Calculated properties

| Compound | Symmetry | System | Method | Calculated smallest direct gap [eV] |
|---|---|---|---|---|
| HfTiSnS6 (hafnium titanium tin sulfide) | Cm | atomically thin sheet, 2-layer-thick film | rVV10 | 0.850 |